Calculated properties

According to r2SCAN meta-GGA, hexagonal Ta₅Ti [#187] has an atomic volume of 18.2 Å³/atom.
According to PET-OMat-S (machine-learned potential), rhombohedral Al₂W₅ [#166] has an atomic volume of 15.9 Å³/atom.